First-principles data

| Formula | Symmetry | Theory | Result | measured |
|---|---|---|---|---|
| NaTlI2 | I4/mcm | r2SCAN+rVV10 | ρ 5.65 g/cm³; energy relative to the most stable decomposition products 48 meV atom⁻¹; cohesive energy of the solid 2.65 eV atom⁻¹ | - |
| rhenium tetrachloride | P2/c, #13 | r2SCAN+rVV10 | maximum on-site magnetic moment 1.60 Bohr magnetons; μ_0M 0.00 T; energy gain of the FM state over the most stable alternative spin configuration -18 meV per magnetic atom | - |
| TaKS5 | C222_1, #20 | HSE06 hybrid DFT | calculated energy gap 1.11 eV | - |
| Ni2CaSi2 | I4/mmm, #139 | r2SCAN meta-GGA | B_0 114 GPa | - |
| Cr2SI3 | Ima2 | r2SCAN+rVV10 | total magnetic moment per atom 1.17 μ_B/atom | - |
| CuLuSrTe3 | Cmcm, #63 | HSE06 hybrid DFT | calculated energy gap 1.29 eV | - |
| NbTeICl2 | P-1 | r2SCAN+D4 | heat of formation -1.03 eV atom⁻¹ | - |
| ordered W0.5Mo0.5Br3 | P-62m, #189 | r2SCAN+U+rVV10 | total magnetic moment per atom 0.00 μ_B/atom | - |
| γ-calcium sulfate | P6_222, #180 | DD-r2SCANH | calculated energy gap 10.38 eV | - |
| magnesium hydride | Fm-3m, #225 | r2SCAN meta-GGA | heat of formation -0.15 eV atom⁻¹ | MgH2 (P42/mnm): formation enthalpy = -0.26 eV/atom (298.15 K) |
| La2MnO4 | I4/mmm | r2SCAN+rVV10 | heat of formation -3.15 eV atom⁻¹ | - |
| barium manganate(V) | R-3m, #166 | r2SCAN meta-GGA | ρ 5.34 g/cm³; energy relative to the most stable decomposition products -63 meV atom⁻¹; cohesive energy of the solid 5.28 eV atom⁻¹ | density = 5.25 g/cm³ |